Computed values

compound, case, method, remark, TS Ni···C distance (bond cleavage) [Å], magnitude of the imaginary frequency at the transition state in the rigid-slab approximation [cm^-1], net QTAIM charge on the adsorbate in the transition state [e], ΔZPE‡ (forward) [eV]
reaction Ni(EtCp)2* → Ni(EtCp)* + (EtCp)* on Al/Ni-terminated NiAl(110) precovered with 7.3 CH3 per nm², 1.64 nm² cell, rev-vdW-DF2, "the barrier may be too high, as the path starts above the reactants' lowest state; a lower path, on which other bonds change too, may exist", 2.79, 57, -0.28, -0.05